Compound	Space group	System	Theory	Result
TiNb2Ge6	C222	(001) surface, 6.8 Å film	HSE06	theoretical bandgap energy 0.00 eV
1T-HfS2	-	Re substitutional on Hf (Re_Hf), 1/9 substitution	LDA	net spin magnetic moment per cell 2.999 μ_B; maximum site-projected spin moment 1.802 μ_B
(110)-oriented tetragonal ordered PbS0.2Se0.8 surface	I4/m	13.6 Å thin film	rSCAN	theoretical direct gap Eg,dir 1.296 eV
A15 V3Ir	-	Pt substitutional on Ir (Pt_Ir), Pt doping level: 12.5%	r2SCAN	average DOS within approximately ±0.4 eV of the Fermi level 0.768 states/eV per atom
(110)-oriented tetragonal ordered HgS0.5Te0.5 surface	I-42d	8.8 Å thin film	r2SCAN	ionization energy 5.41 eV
hexagonal V2ZnN	P6_3/mmc	-	PBEsol	average volume per atom 11.3 Å3/atom
hexagonal SrPt3Si2	P6_3/mmc	Co substitutional on Pt (Co_Pt) (7-fold site), 1/18 substitution	r2SCAN	lattice constant a 4.187 Å; unit-cell parameter c 14.52 Å; average distance from the impurity site to the 7 nearest atoms 2.452 Å; volumetric strain based on volume per atom -0.853 %
monoclinic InSbS	Cm	sheet, layer number N = 1	LDA	theoretical bandgap energy 1.23 eV